Simulation summary

Within r²SCAN, GaAl$_{5}$Sb$_{6}$ (Pmm2) is found to have a unit-cell parameter a of 4.370 angstrom, a b of 13.11 angstrom and a c lattice constant of 6.167 angstrom. NbTe$_{3}$ (Cmcm) was studied in r²SCAN+D3(BJ), where its unit-cell parameter a equals 3.626 angstrom, its b equals 13.42 angstrom, its c lattice constant equals 8.696 angstrom, its calculated density equals 7.467 g/cm³, its average distance from each atom to its closest neighbor equals 2.833 angstrom and its average layer-to-layer distance equals 6.710 angstrom. Within PBEsol, niobium replacing platinum (Nb$_\text{Pt}$) (11-fold site) in Pt$_{2}$Ge (P31m) (sublattice concentration 1/18) is found to have a unit-cell parameter a of 6.649 angstrom, a c lattice constant of 3.652 angstrom, an average nearest-neighbor distance at the 11-coordinate dopant site of 2.921 angstrom and a volume change per atom of 1.146 %. Nb$_{2}$GaB (P6$_{3}$/mmc) was studied in r²SCAN, where its unit-cell parameter a equals 3.206 angstrom, its c lattice constant equals 13.59 angstrom, its calculated density equals 7.311 g/cm³, its average distance from each atom to its closest neighbor equals 2.386 angstrom and its average distance d$_{avg}$ from B to the 6 nearest atoms equals 2.238 angstrom. Pb substituting for Al in Ti4AlN3 (P63/mmc) (12.5% Pb) was studied in r²SCAN, where its unit-cell parameter a equals 2.988 angstrom, its c lattice constant equals 23.48 angstrom, its average nearest-neighbor distance at the 12-coordinate dopant site equals 2.938 angstrom and its volume change per atom equals 0.875 %. InGa$_{3}$Al$_{3}$N$_{7}$ (R3m) was studied in r²SCAN, where its unit-cell parameter a equals 3.186 angstrom and its c lattice constant equals 55.08 angstrom. Indium replacing tin (In$_\text{Sn}$) in SnGeSi$_{4}$ (P-3m1) (sublattice concentration 1/6) was studied in r²SCAN, where its unit-cell parameter a equals 3.978 angstrom, its c lattice constant equals 19.87 angstrom, its average nearest-neighbor distance at the 4-coordinate dopant site equals 2.554 angstrom and its volume change per atom equals -0.204 %. Within PBEsol, zinc replacing nickel (Zn$_\text{Ni}$) (site 2 of 5) in VNi$_{12}$Ga$_{3}$ (P4/mmm) (8.33% Zn doping) is found to have a unit-cell parameter a of 3.585 angstrom, a c lattice constant of 13.78 angstrom, an average nearest-neighbor distance at the 12-coordinate dopant site of 2.507 angstrom and a volume change per atom of 1.419 %. Within r²SCAN, gallium replacing aluminum (Ga$_\text{Al}$) (8-fold site) in TiIr$_{2}$RhAl$_{4}$ (R-3m) (sublattice concentration 1/16) (remark: not the ground state) is found to have a unit-cell parameter a of 4.287 angstrom, a c lattice constant of 21.00 angstrom, an average nearest-neighbor distance at the 8-coordinate dopant site of 2.607 angstrom and a volume change per atom of 0.060 %. Within PBEsol, a (110) film of Hf$_{3}$RuZn$_{2}$ (thickness: approx. 9 Å) is found to have a unit-cell parameter a of 4.573 angstrom, a b of 9.776 angstrom, an average distance from each atom to its closest neighbor of 2.734 angstrom and a thickness t measured between outermost atomic centres of 6.963 angstrom. Within r²SCAN, Sn substituting for In in InAl4P5 (I-4m2) (1 in 5) is found to have a unit-cell parameter a of 3.926 angstrom, a c lattice constant of 27.85 angstrom, an average nearest-neighbor distance at the 4-coordinate dopant site of 2.522 angstrom and a volume change per atom of -0.163 %. Within PBEsol, CaAg$_{3}$Ga$_{3}$ (P2$_{1}$/m) is found to have a unit-cell parameter a of 6.653 angstrom, a b of 4.359 angstrom, a c lattice constant of 9.448 angstrom, a calculated density of 7.408 g/cm³, an average distance from each atom to its closest neighbor of 2.683 angstrom and an angle between the a and c axes of the conventional cell of 110.4 degrees.